Calculated properties

Calculations on orthorhombic O₄SiSn in Cmmm with DFT-PBEsol yield a K0 of 243 GPa.
Calculations on trigonal C₆Si₅Sn in P3m1 (+2.4% biaxial strain in the (0001) plane, other dimensions held) with HSE06@PBE yield a calculated band gap of 1.98 eV.